Computed values

corundum (Al2O3), complex of La incorporated on the Al sublattice and Ga incorporated on the Al sublattice, ground-state configuration in each charge state
functional: r2SCAN meta-GGA
remark: not checked against measurements
P_min (q = 0), lowest principal value of the elastic dipole tensor Pij (P > 0 for expansion): 22.1 eV
intermediate principal elastic dipole component, charge 0 (sign convention: positive = expansive): 39.9 eV
largest principal value of the elastic dipole tensor in charge state 0 (positive for lattice expansion): 40.4 eV

gas-phase reaction GaMe2(StBu) → GaMe2 + StBu
functional: a collision-limit estimate on ωB97M(2)//PBE0-D3(BJ)
remark: not checked against measurements
upper-limit estimate of log10(k∞ / s⁻¹) at T = 400 °C: -8.0